We ran DFT-r2SCAN on Pt4Ge2As3Se3 (P2_1) and found that its net magnetic moment is 0.00 μB/atom. When tetragonal silver indium selenide is calculated with r2SCAN+rVV10, the net magnetic moment is 0.00 μB/atom. When MoBi2O6 (C2) is calculated with r2SCAN+D4, the net magnetic moment is 0.00 μB/atom. When BiGd17O27 (P3) is calculated with DFT-r2SCAN (remark: the magnetic order is undecided), the net magnetic moment is 0.16 μB/atom. We ran r2SCANh on ZrGa6ZnCu16B8S32 (P1) and found that its net magnetic moment is 0.00 μB/atom. We ran DFT-r2SCAN on TeSeO4 (Pmc2_1) and found that its net magnetic moment is 0.00 μB/atom. We ran DFT-r2SCAN on Mg2ScO5B (P2/m) and found that its net magnetic moment is 0.00 μB/atom. When In8Cu16PbB7Se31Br (P1) is calculated with r2SCANh, the net magnetic moment is 0.00 μB/atom. When Zr2Ge2As (Amm2) is calculated with DFT-r2SCAN, the net magnetic moment is 0.00 μB/atom. We ran DFT-r2SCAN on Au2Zr2N (P-3m1) and found that its net magnetic moment is 0.00 μB/atom. When Re4Mo2V3N8 (P31m) is calculated with DFT-r2SCAN, the net magnetic moment is 0.01 μB/atom. When SnGa3Ag4Sc8 (Pm-3m) is calculated with DFT-r2SCAN, the net magnetic moment is 0.00 μB/atom.